crystal; symmetry; system; theory; remark; specific surface energy [J m⁻²]
Ba3Fe2O8 (201); C2/m, no. 12; -; DFT (r2SCAN); -; 0.53
Co5Si3 (001); I4/mcm, no. 140; -; DFT (r2SCAN); -; 1.76
BC2Ta3 (001); Pmmn, no. 59; -; DFT (r2SCAN); -; 1.61
Li7N3Ni2 (10-10); P-3m1, no. 164; -; DFT (r2SCAN); -; 0.51
GdTi4Fe5; P4/m; (111) surface; DFT (r2SCAN); -; 1.81
Sn3Sb4; P-43m; (111) surface; r²SCAN+rVV10; perhaps lowered by a distortion; 0.60
CsGeI3; P212121; (011) surface; DFT (r2SCAN); perhaps lowered by a distortion; 0.17
Rb2PbSn; C2/c; (100) surface; r²SCAN+rVV10; -; 0.20
LaMoN3 (10-14); R3c, no. 161; -; DFT (r2SCAN); -; 1.25
B6Be13C2Si3 (118); P-4m2, no. 115; -; DFT (r2SCAN); -; 1.80
O3SrZr (10-17); R-3, no. 148; -; DFT (r2SCAN); -; 0.94
Al2Ir (331); Fm-3m, no. 225; -; DFT (r2SCAN); -; 1.54